Computed values

crystal & space group & case & theory & remark & result \\
\hline
Al$_2$Co$_4$NbTi & P-4m2, no. 115 & - & r2SCAN & - & lattice parameter a 3.541 Å; unit-cell parameter c 8.032 Å \\
BeZn3Te4 & P-4m2 & Sb substituting for Te (next to 2 Be and 2 Zn), 1 in 16 & r2SCAN & - & lattice parameter a 4.213 Å; unit-cell parameter c 12.15 Å; average bond length at the dopant site (4 nearest neighbors) 2.531 Å; relative change in mean atomic volume -0.282 % \\
Sb4S2SeTe3 & Cm & sheet, 2 layers & GAM & doubtful: the gap is so narrow that the bands may be crossed or inverted & calculated direct band gap 0.247 eV \\
AgPdSr$_2$ & P4/mmm, no. 123 & - & HISS & - & calculated band gap E$_g$ 0.00 eV \\
AlMo & P4/nmm, no. 129 & - & PBEsol & - & elastic stiffness coefficient c$_{33}$ 260.4 GPa; elastic stiffness coefficient c$_{44}$ 132.1 GPa; ν$_H$ 0.248; longitudinal wave speed c$_L$ in a polycrystal 6.839 km/s; v$_t$ (polycrystal) 3.960 km/s; Debye temperature from elastic constants 530.0 K \\
(10-10) Co$_3$Fe$_2$Ge surface & P-3m1, no. 164 & film 13.8 angstroms in thickness & MVS & - & magnetic moment per atom 1.80 μB/atom \\
ordered Al$_2$Se$_{2.5}$S$_{0.5}$ & Cm, no. 8 & - & PET-OMat-S+D3(BJ) (machine-learned potential) & - & mean atomic volume 22.1 Å³ per atom \\
(100) Ga$_2$Zr$_2$La surface & I4/mmm, no. 139 & film 4.3 angstroms in thickness & AM05 & - & workfunction 2.47 eV \\
BiY$_2$O$_2$ & I4/mmm, no. 139 & - & PBEsol & - & N(E) within ~0.4 eV of E$_F$ 0.122 states/eV per atom \\
Ni$_4$YSb$_2$ & P4$_2$/mnm, no. 136 & point defect Sb$_{\mathrm{Y}}$[0], supercell size: 28 atoms & r2SCAN & - & average outward breathing displacement of the defect's nearest neighbours 0.013 Å; maximum atomic displacement in the host lattice 0.041 Å \\
(010) Al$_2$In$_3$N$_3$P$_2$ surface & Cm, no. 8 & film 7.2 angstroms in thickness & PBEsol & - & surface energy per unit area 0.90 J m-2 \\
(10-10) Zn$_2$MgF$_6$ surface & P-31m, no. 162 & film 4.4 angstroms in thickness & HSE06 & - & calculated band gap E$_g$ 6.49 eV \\